First-principles data

| formula | symmetry | case | functional | largest screened local moment along one axis from paramagnetic DMFT [μB] | largest DMFT instantaneous local moment m_inst along the spin quantisation axis [μB] |
|---|---|---|---|---|---|
| orthorhombic TiV2O4 | Cmmm, orthorhombic | double counting: following, bands: pbesol, kelvin: 600 | PBEsol+DMFT at 600 K, paramagnetic | 2.89 | 2.98 |
| orthorhombic perovskite ferrous titanate | - | u: 7.3, double counting: following, bands: pbesol, kelvin: 600 | PBEsol+DMFT at 600 K with U = 7.3 eV, paramagnetic | 3.85 | 3.87 |
| double perovskite strontium copper tellurate | - | double counting: following, kelvin: 600 | r2SCAN+DMFT at 600 K, paramagnetic | 0.85 | 0.94 |
| tetragonal Mg2RuO4 | P4122, tetragonal | u: 4.8, double counting: following, bands: r2scan, kelvin: 600 | r2SCAN+DMFT at 600 K with U = 4.8 eV, paramagnetic | 1.72 | 2.06 |
| rhombohedral V3MoO6 | R3, rhombohedral | double counting: fixed, bands: r2scan, kelvin: 600 | r2SCAN+DMFT at 600 K with a fixed double counting, paramagnetic | 1.90 | 2.27 |